A Zn atom (bonded to 4 O; 3.31 Å from the defect) at an O vacancy holding one H (charge -1; as H on metal; the missing O was bonded to 1 In, 1 Ga and 1 Zn; nearest metals Ga at 1.4 Å, In at 1.7 Å, Zn at 2.2 Å, Zn at 3.3 Å and In at 3.5 Å) in am-InGaZnO4 was studied in DFT (r2SCAN) (remark: such values missed their lab check; a learned potential made the glass; metals trap two of the electrons, and in HSE06 such forms are almost never as stable as charge +1), where its quadrupole coupling C_Q of ⁶⁷Zn equals 17.1 MHz and its field-gradient asymmetry η equals 0.23.